Ba$_{4}$TiNb$_{3}$O$_{12}$ (Im$\bar{3}$m); r²SCAN+U; interband ε2 (3 eV): 0.52; interband ε2 (5 eV): 4.3
Li3Pb2US6 (C2/m, #12); DFT (r2SCAN); hole mass (at 6° from a): 1.1 m_e; hole mass (along b): 2.0 m_e; hole mass (at 6° from the normal to the ab plane): 5.0 m_e
Ba$_{3}$FeN$_{3}$ (P6$_{3}$/m); DFT (r2SCAN) (remark: With all its spins parallel, the crystal lies 53 meV per spin above this order in r2SCAN, which is far more than in the model. So its spins don't follow the model, and none of these values can be relied on); mean spins with what they induce (Fe): 2.17 μB
CaYPt$_{2}$P$_{2}$ (P$\bar{3}$m1); DFT (r2SCAN); bulk modulus: 115 GPa
FrCa2Ta3O10 (P4/mmm); DFT (r2SCAN); energy above hull: 31 meV/atom; density: 7.06 g/cm³; formation energy with spin-orbit coupling: -3.136 eV/atom
VSb(SeO$_{3}$)$_{4}$ (P2$_{1}$/c); DFT (r2SCAN); site moments (V): 1.51 μB
BiInSbO6 (P42nm); DFT (r2SCAN); resistivity times mean free path along worst axis: 137 ×10⁻¹⁶ Ω m²
Rb5Li6B11O22 (C2); DFT (r2SCAN); shear modulus: 23.9 GPa; Young's modulus: 61.7 GPa; Poisson ratio: 0.29; density: 2.87 g/cm³; hydrostatic bulk modulus: 46.5 GPa; universal anisotropy index: 0.97